Calculated properties

* clean (100) surface of tungsten, one impact of a neutral 15 eV He atom, θ = 0° from the surface normal, impact parameter b = 1.27 Å (W, top layer) and 1.01 Å (W, depth 1.5 Å), T_slab = 0 K, depth = 0 at the topmost host atom, negative above: r2SCAN molecular dynamics (remark: one trajectory, not a mean) kinetic energy (KE) of the bombarding particle after 17.3 fs 1.33 eV, kinetic energy (KE) of the bombarding particle after 23.8 fs 11.66 eV, kinetic energy (KE) of the bombarding particle after 29.1 fs 13.47 eV, kinetic energy (KE) of the bombarding particle after 31.6 fs 13.71 eV, kinetic energy (KE) of the bombarding particle after 36.7 fs 13.80 eV